Simulation summary

With RPBE against the same mixture relaxed again, we obtain for HfScGe$_4$ (Amm2, No. 38) (compare: mixture) an energy above the competing-phase mixture (RPBE) of -15 meV/atom.
Calculations on AlZnPS (R3m, No. 160) (compare: mixture) with RPBE against the same mixture relaxed again yield an energy above the competing-phase mixture (RPBE) of -8 meV/atom.
With RPBE against the same mixture relaxed again, we obtain for Al$_9$Fe$_3$Ca (C2/m, No. 12) (compare: mixture) an energy above the competing-phase mixture (RPBE) of 18 meV/atom.